First-principles data

According to r²SCAN+rVV10, SrGa₂Se₄ in #97 has a bulk over shear modulus of 1.58, a longitudinal sound speed of 3.71 km/s, a transverse sound speed of 2.17 km/s, a mean sound speed of 2.41 km/s, a Debye temperature of 240 K and a minimum lattice thermal conductivity of 0.50 W/(m K).
According to r2SCAN meta-GGA, CdGaBO₄ in #82 has a mean Bader charge (Cd) of 1.34 e, a mean Bader charge (Ga) of 1.97 e, a mean Bader charge (B) of 2.43 e and a mean Bader charge (O) of -1.44 e.
According to r2SCAN meta-GGA, CaEu₂NbO₆ in #14 has a states at the Fermi level of 1.04 per eV per atom.
According to r2SCAN meta-GGA, Y₂Cu₂Sn in #127 has a nearest neighbours (Cu–Cu) of 2.50 Å, a nearest neighbours (Y–Cu) of 2.90 Å and a nearest neighbours (Cu–Sn) of 2.95 Å.
According to r2SCAN meta-GGA, AgGaSn in #129 has a computed band gap of 0.00 eV.
According to r2SCAN meta-GGA, PdAgAl2 in P4/mmm has a resistivity times mean free path along worst axis of 11.6 ×10⁻¹⁶ Ω m².
According to r²SCAN+rVV10, Ba4Ir2CuZn in P-6m2 has a mean Bader basin volume (Ba) of 45.5 Å³, a mean Bader basin volume (Ir) of 31.5 Å³, a mean Bader basin volume (Cu) of 18.5 Å³ and a mean Bader basin volume (Zn) of 18.6 Å³.
At the r2SCAN meta-GGA level, PdAu6Zn5 in Cmmm shows a nearest neighbours (Au–Zn) of 2.59 Å and a nearest neighbours (Pd–Au) of 2.79 Å.
According to r²SCAN+U shifted to the HSE06 gap, KCaCrO₄ in #11 has a refractive index at long wavelengths of 1.79, an electronic permittivity of 3.20, a refractive index at 589 nm of 1.84, a birefringence at long wavelengths of 0.069, a birefringence at 589 nm of 0.064 and an onset of direct absorption at 1 per μm of 2.49 eV.
At the r2SCAN meta-GGA level, SrCaIn₄O₈ in #160 shows an electron mass (in the ab plane) of 0.25 m_e and an electron mass (along c) of 0.23 m_e.
According to r2SCAN meta-GGA, YbRu2 in P63/mmc has a computed band gap with spin-orbit coupling of 0.00 eV.
At the r2SCAN meta-GGA level, Pt5Sb in Cmmm shows a bulk modulus of 226 GPa.